Computed values

crystal, system, functional, remark, result
amorphous In-Ga-Zn oxide (In:Ga:Zn = 1:2:1), "Zn atom (bonded to 4 O; 3.67 Å from the defect) at interstitial H (charge -1; as a hydroxyl; nearest metals Ga at 2.4 Å, Ga at 2.5 Å, In at 3.1 Å, Ga at 3.3 Å and Ga at 3.3 Å)", HSE06 on r²SCAN geometries, "such values missed their lab check; a learned potential made the glass; metals trap two of the electrons, and in HSE06 such forms are almost never as stable as charge +1; includes a lasting rearrangement of the glass", C_Q (e²qQ/h) of ⁶⁷Zn 23.4 MHz
amorphous oxide with a metal composition of In:Ga:Zn = 1:3:6, "Zn atom (bonded to 4 O; 3.46 Å from the defect) at interstitial H (charge -1; as a hydroxyl; nearest metals Ga at 2.3 Å, Zn at 2.3 Å, Zn at 2.6 Å, Zn at 2.7 Å and Zn at 2.8 Å)", LAK on r²SCAN geometries, "such values missed their lab check; a learned potential made the glass; metals trap two of the electrons, and in HSE06 such forms are almost never as stable as charge +1; the sign means little, as η is near 1", C_Q (e²qQ/h) of ⁶⁷Zn 18.3 MHz
amorphous In-Ga-Zn oxide (In:Ga:Zn = 2:1:2), "Zn atom (bonded to 4 O; 2.80 Å from the defect) at an O vacancy holding one H (charge -1; as H on metal; the missing O was bonded to 1 Ga and 3 Zn; nearest metals Zn at 1.7 Å, Ga at 2.1 Å, Zn at 2.5 Å, Zn at 2.8 Å and In at 2.8 Å)", HSE06 on r²SCAN geometries, "such values missed their lab check; a learned potential made the glass; it may ionize in a larger cell; metals trap two of the electrons, and in HSE06 such forms are almost never as stable as charge +1", C_Q (e²qQ/h) of ⁶⁷Zn -23.9 MHz
a-GaZnO (Ga:Zn = 2:1), "Zn atom (bonded to 4 O at 1.92 to 2.09 Å), defect-free quenched configuration #8", HSE06 on r²SCAN geometries, such values missed their lab check; a learned potential made the glass, C_Q (e²qQ/h) of ⁶⁷Zn 22.8 MHz
a-InZnO (In:Zn = 2:1), "Zn atom (bonded to 4 O; 2.43 Å from the defect) at an O vacancy holding two H (charge +2; as one H on metal and a hydroxyl; the missing O was bonded to 4 In; nearest metals In at 2.1 Å, In at 2.3 Å, In at 2.3 Å, In at 2.7 Å and Zn at 3.7 Å)", r2SCAN, such values missed their lab check; a learned potential made the glass, C_Q (e²qQ/h) of ⁶⁷Zn -17.2 MHz; EFG asymmetry parameter η 0.18
amorphous In-Zn oxide (In:Zn = 1:3), "Zn atom (bonded to 5 O at 1.93 to 2.41 Å), defect-free, quenched sample 6", HSE06 on r²SCAN geometries, such values missed their lab check; a learned potential made the glass, C_Q (e²qQ/h) of ⁶⁷Zn -26.2 MHz
melt-quenched amorphous InGaZnO4 (quench rate 270 K/ps), "Zn atom (bonded to 4 O and 1 H; to 4 O without the defect; 1.88 Å from the defect) at an O vacancy with one H 2.1 Å away (charge -1; as H on metal; the missing O was bonded to 1 Ga and 3 Zn; the metals nearest to the vacant site are Ga at 1.7 Å, Zn at 1.8 Å, Zn at 2.0 Å, Zn at 2.6 Å and Zn at 2.7 Å)", LAK on r²SCAN geometries, "such values missed their lab check; a learned potential made the glass; it may ionize in a larger cell; metals trap two of the electrons, and in HSE06 such forms are almost never as stable as charge +1; includes a lasting rearrangement of the glass", C_Q (e²qQ/h) of ⁶⁷Zn -21.6 MHz
amorphous In-Zn oxide (In:Zn = 1:2), "Zn atom (with a share of the trapped electrons; neighbours O at 1.90, 2.03 and 2.09 Å; nearest metal Zn at 2.43 Å; 2.95 Å from the defect) at interstitial H (charge -1; as a hydroxyl; nearest metals Zn at 2.5 Å, Zn at 2.5 Å, In at 2.7 Å, In at 2.9 Å and Zn at 3.0 Å)", LAK on r²SCAN geometries, "such values missed their lab check; a learned potential made the glass; it may ionize in a larger cell; metals trap two of the electrons, and in HSE06 such forms are almost never as stable as charge +1; includes a lasting rearrangement of the glass", C_Q (e²qQ/h) of ⁶⁷Zn -19.1 MHz; EFG asymmetry parameter η 0.63
amorphous Ga-Zn oxide (Ga:Zn = 1:2), "Zn atom (neighbours O at 1.88, 1.92, 1.99 and 2.04 Å; nearest metal Zn at 2.94 Å; 2.89 Å from the defect) at an O vacancy (charge +2; the missing O was bonded to 1 Ga and 3 Zn; nearest metals Zn at 2.5 Å, Zn at 2.7 Å, Zn at 2.8 Å, Zn at 2.9 Å and Ga at 3.0 Å)", LAK on r²SCAN geometries, such values missed their lab check; a learned potential made the glass; includes a lasting rearrangement of the glass, C_Q (e²qQ/h) of ⁶⁷Zn -21.5 MHz; EFG asymmetry parameter η 0.56
amorphous Ga-Zn oxide (Ga:Zn = 1:5), "Zn atom (neighbours O at 1.90, 1.97 and 2.06 Å; H at 1.63 Å; nearest metal Zn at 2.83 Å; 1.63 Å from the defect) at an O vacancy holding one H (charge +1; as H on metal; the missing O was bonded to 1 Ga and 2 Zn; nearest metals Zn at 1.7 Å, Zn at 1.9 Å, Ga at 2.4 Å, Zn at 2.8 Å and Zn at 2.8 Å)", HSE06 on r²SCAN geometries, such values missed their lab check; a learned potential made the glass, C_Q (e²qQ/h) of ⁶⁷Zn 24.3 MHz; EFG asymmetry parameter η 0.16
a-InZnO (In:Zn = 1:5), "Zn atom (bonded to 4 O; 2.40 Å from the defect) at interstitial H (charge -1; as a hydroxyl; nearest metals Zn at 2.4 Å, Zn at 2.4 Å, Zn at 2.5 Å, Zn at 2.6 Å and Zn at 2.6 Å)", HSE06 on r²SCAN geometries, "such values missed their lab check; a learned potential made the glass; it may ionize in a larger cell; metals trap two of the electrons, and in HSE06 such forms are almost never as stable as charge +1; includes a lasting rearrangement of the glass", C_Q (e²qQ/h) of ⁶⁷Zn 13.6 MHz
a-InZnO (In:Zn = 1:1), "Zn atom (bonded to 4 O; 2.72 Å from the defect) at an O vacancy with one H 3.6 Å away (charge -1; as H on metal; the missing O was bonded to 1 In and 3 Zn; the metals nearest to the vacant site are In at 2.0 Å, Zn at 2.1 Å, In at 2.4 Å, In at 2.6 Å and Zn at 3.1 Å)", HSE06 on r²SCAN geometries, "such values missed their lab check; a learned potential made the glass; it may ionize in a larger cell; metals trap two of the electrons, and in HSE06 such forms are almost never as stable as charge +1", C_Q (e²qQ/h) of ⁶⁷Zn 18.8 MHz
amorphous In-Ga-Zn oxide (In:Ga:Zn = 3:2:1), "Zn atom (with a share of the trapped electrons; neighbours O at 1.91, 2.01 and 2.17 Å; nearest metal Ga at 2.39 Å; 1.48 Å from the defect) at an O vacancy with one H 3.5 Å away (charge -1; as H on metal; the missing O was bonded to 1 Ga and 3 Zn; the metals nearest to the vacant site are Zn at 1.5 Å, Ga at 1.7 Å, Zn at 2.0 Å, In at 3.3 Å and Ga at 3.5 Å)", r2SCAN, "such values missed their lab check; a learned potential made the glass; metals trap two of the electrons, and in HSE06 such forms are almost never as stable as charge +1; the sign means little, as η is near 1", C_Q (e²qQ/h) of ⁶⁷Zn 27.4 MHz; EFG asymmetry parameter η 0.91
amorphous In-Ga-Zn oxide (In:Ga:Zn = 1:1:2), "Zn atom (bonded to 5 O at 1.97 to 2.26 Å), defect-free, quenched sample 8", r2SCAN, such values missed their lab check; a learned potential made the glass, C_Q (e²qQ/h) of ⁶⁷Zn 28.3 MHz; EFG asymmetry parameter η 0.52
amorphous In-Ga-Zn oxide (In:Ga:Zn = 2:1:3), "Zn atom (bonded to 4 O; 2.51 Å from the defect) at an O vacancy holding two H (charge +2; as one H on metal and a hydroxyl; the missing O was bonded to 2 In and 2 Zn; nearest metals In at 2.1 Å, In at 2.2 Å, Zn at 2.6 Å, Zn at 3.1 Å and Zn at 3.2 Å)", r2SCAN, such values missed their lab check; a learned potential made the glass, C_Q (e²qQ/h) of ⁶⁷Zn 23.2 MHz; EFG asymmetry parameter η 0.46
a-GaZnO (Ga:Zn = 5:1), "Zn atom (bonded to 4 O at 1.92 to 2.08 Å), defect-free quenched configuration #7", r2SCAN, such values missed their lab check; a learned potential made the glass, C_Q (e²qQ/h) of ⁶⁷Zn -13.7 MHz; EFG asymmetry parameter η 0.60
amorphous oxide with a metal composition of In:Ga:Zn = 3:1:1, "Zn atom (bonded to 4 O; 2.38 Å from the defect) at an O vacancy holding two H (charge +2; as one H on metal and a hydroxyl; the missing O was bonded to 3 In and 1 Zn; nearest metals In at 2.1 Å, In at 2.2 Å, Zn at 2.7 Å, In at 2.7 Å and Zn at 2.9 Å)", HSE06 on r²SCAN geometries, such values missed their lab check; a learned potential made the glass, C_Q (e²qQ/h) of ⁶⁷Zn 21.3 MHz
amorphous oxide with a metal composition of In:Ga:Zn = 2:1:1, "Zn atom (bonded to 3 O and 1 H; to 4 O without the defect; 1.64 Å from the defect) at an O vacancy holding one H (charge -1; as H on metal; the missing O was bonded to 1 Ga and 2 Zn; nearest metals Zn at 1.6 Å, Ga at 1.6 Å, Zn at 2.6 Å, Zn at 2.7 Å and Zn at 3.4 Å)", HSE06 on r²SCAN geometries, "such values missed their lab check; a learned potential made the glass; it may ionize in a larger cell; metals trap two of the electrons, and in HSE06 such forms are almost never as stable as charge +1", C_Q (e²qQ/h) of ⁶⁷Zn 15.3 MHz
amorphous In-Ga-Zn oxide (In:Ga:Zn = 1:1:4), "Zn atom (neighbours O at 1.88, 2.08 and 2.11 Å; H at 1.63 Å; nearest metal Ga at 2.66 Å; 1.35 Å from the defect) at an O vacancy holding one H (charge -1; as H on metal; the missing O was bonded to 2 Ga and 2 Zn; nearest metals Zn at 1.3 Å, Ga at 1.9 Å, Ga at 2.4 Å, Zn at 2.5 Å and Zn at 2.9 Å)", r2SCAN, "such values missed their lab check; a learned potential made the glass; metals trap two of the electrons, and in HSE06 such forms are almost never as stable as charge +1", C_Q (e²qQ/h) of ⁶⁷Zn -33.7 MHz; EFG asymmetry parameter η 0.33
amorphous oxide with a metal composition of In:Ga:Zn = 5:1:3, "Zn atom (bonded to 5 O; 2.49 Å from the defect) at interstitial H (charge +1; as a hydroxyl; nearest metals Zn at 2.4 Å, Zn at 2.5 Å, Zn at 2.5 Å, In at 2.6 Å and In at 2.7 Å)", r2SCAN, "such values missed their lab check; a learned potential made the glass; the structure isn't a minimum in HSE06; includes a lasting rearrangement of the glass; the sign means little, as η is near 1", C_Q (e²qQ/h) of ⁶⁷Zn -13.4 MHz; EFG asymmetry parameter η 0.99
amorphous oxide with a metal composition of In:Ga:Zn = 5:1:6, "Zn atom (bonded to 4 O at 1.91 to 2.01 Å) (the higher in coupling of 2 such), defect-free quenched configuration #7", HSE06 on r²SCAN geometries, such values missed their lab check; a learned potential made the glass, C_Q (e²qQ/h) of ⁶⁷Zn 21.2 MHz
amorphous Ga-Zn oxide (Ga:Zn = 1:1), "Zn atom (bonded to 5 O; 3.48 Å from the defect) at interstitial H (charge -1; as H on metal; nearest metals Zn at 1.6 Å, Ga at 1.8 Å, Zn at 2.4 Å, Ga at 3.0 Å and Zn at 3.1 Å)", HSE06 on r²SCAN geometries, such values missed their lab check; a learned potential made the glass; usually not the lowest form at this charge, C_Q (e²qQ/h) of ⁶⁷Zn -21.1 MHz